Simulation summary

an extra Re atom in amorphous Ta75Si25 (relaxed from the largest voids, mean over sites) was studied in RPBE on r2SCAN geometries (remark: not checked against measurements; a learned potential made the glass), where its E_sol vs. bulk Re equals 1.02 eV.
Sb_Ni in Ni-Al compound Ni2Al3 (#164) (rich limits from the elemental reference phases or the onset of spontaneous vacancy formation, neglecting secondary compound phases) was studied in RPBE on r2SCAN geometries (remark: not checked against measurements; may not be converged with the cell's size), where its dissolution energy of Sb from bulk Sb (Ni-rich) equals 3.37 eV and its dissolution energy of Sb from bulk Sb (Al-rich) equals 1.88 eV.
interstitial Ti in amorphous AlN (charge state q = +4, electron chemical potential at midgap, average over the cells' most stable sites) was studied in HSE06 on r2SCAN geometries (remark: not checked against measurements; a learned potential made the glass), where its E_sol (ref. free Ti atom) equals -3.47 eV.
C trapped at a vacancy of Co in CoTi (Pm-3m) (C next to 2 Co and 4 Ti, including the vacancy's formation, C taken from diamond, removed Co referred to the pure element) was studied in r2SCAN+rVV10 on rescaled r2SCAN geometries (remark: not checked against measurements; run without spin, though r2SCAN and PBEsol would make the crystal ferromagnetic; a site further from the vacancy may bind it more), where its energy of solution ΔE_sol (ZPE not included) equals -0.23 eV.
Ir_i in HfC (hafnium carbide) (#225) was studied in DFT (r2SCAN) (remark: not checked against measurements; it pushes an atom of C off its site), where its E_sol(Ir) vs. bulk Ir equals 8.11 eV.
Within PBEsol on r2SCAN geometries, Au_Al in Ir-Al compound IrAl (#221) (remark: not checked against measurements; may not be converged with the cell's size) is found to have a heat of solution of gold (references: bulk Au and bulk Al) of 2.78 eV.
Within PBEsol on r2SCAN geometries, Zn_N in Ta4N3 (tantalum nitride) (#139) (ordered-vacancy NaCl-type structure, most stable of the symmetry-inequivalent sites) (remark: not checked against measurements) is found to have a defect formation energy of dissolved Zn, chemical potentials set by bulk Zn and N2 of 6.66 eV.
Rh on N's site in TaN (P-6m2) was studied in PBEsol on r2SCAN geometries (remark: not checked against measurements), where its defect formation energy of dissolved Rh, chemical potentials set by bulk Rh and N2 equals 9.67 eV.
Within RPBE on r2SCAN geometries, Zn_Ta in Ta4N5 (tantalum nitride) (#87) (rich limits from the elemental reference phases or the onset of spontaneous vacancy formation, neglecting secondary compound phases) (remark: not checked against measurements) is found to have a dissolution energy of Zn from bulk Zn (Ta-rich) of 2.79 eV and a dissolution energy of Zn from bulk Zn (N-rich) of 1.02 eV.
Within optB86b-vdW on r2SCAN geometries, Ca_Si in Ni3Si (nickel silicide) (#221) (rich limits from the elemental reference phases or the onset of spontaneous vacancy formation, neglecting secondary compound phases) (remark: not checked against measurements) is found to have a dissolution energy of Ca from bulk Ca (Ni-rich) of 1.05 eV and a dissolution energy of Ca from bulk Ca (Si-rich) of 2.86 eV.
Cl trapped at a vacancy of N in Ti2AlN (titanium aluminum nitride) (#194) (vacancy creation plus Cl insertion beside 6 Ti, HCl dissociating to supply Cl and give off H2, removed N at the pure element's chemical potential) was studied in PBEsol on rescaled r2SCAN geometries (remark: not checked against measurements), where its energy of solution ΔE_sol (ZPE not included) equals 5.26 eV and its E_sol incl. r2SCAN ZPE equals 5.29 eV.
Within DD-PBE0 on r2SCAN geometries, interstitial Ir in amorphous Hf2Si2O5N2 (charge state q = -1, electron chemical potential at midgap, average over the cells' most stable sites) (remark: not checked against measurements; a learned potential made the glass) is found to have an E_sol (ref. free Ir atom) of -3.31 eV.
an extra Ir atom in amorphous ZrSiO4 (charge +2, Fermi level at mid-gap, mean over cells' lowest sites) was studied in DFT (r2SCAN) (remark: not checked against measurements; a learned potential made the glass), where its E_sol vs. bulk Ir equals 3.24 eV and its E_sol (ref. free Ir atom) equals -3.87 eV.
Be on Al's site in TiAl3 (I4/mmm) (the lowest of the inequivalent sites) was studied in optB86b-vdW on r2SCAN geometries (remark: not checked against measurements), where its heat of solution of beryllium (references: bulk Be and bulk Al) equals 0.95 eV.
Within RPBE on r2SCAN geometries, Y_Ru in Ru-Al compound RuAl (#221) (rich limits from the elemental reference phases or the onset of spontaneous vacancy formation, neglecting secondary compound phases) (remark: not checked against measurements) is found to have a dissolution energy of Y from bulk Y (Ru-rich) of 1.49 eV and a dissolution energy of Y from bulk Y (Al-rich) of 0.22 eV.
Interstitial Cr in TiSi (Pnma) was studied in RPBE on r2SCAN geometries (remark: not checked against measurements), where its E_sol(Cr) vs. bulk Cr equals 3.82 eV.